DFT results

- monoclinic Al4TiO8 (C2/m): hybrid DFT (HSE06) lattice thermal conductivity along the a axis at 300 K from the Boltzmann transport equation with HSE06 11.16 W m-1 K-1, lattice thermal conductivity along the b axis at 300 K from the Boltzmann transport equation with HSE06 30.69 W m-1 K-1, lattice thermal cond. κ_latt ∥ c (T = 300 K, HSE06, Boltzmann eq.) 14.29 W m-1 K-1, phonon MFP at 50% of cumulative κL at 300 K from the HSE06 Boltzmann transport equation 34.3 nm, mean phonon thermal conductivity κph at 300 K for isotopically pure material (Boltzmann transport, HSE06) 19.13 W m-1 K-1, 4ph share of the total scattering rate of heat-carrying phonons at 300 K (HSE06 phonon BTE) 5.4 %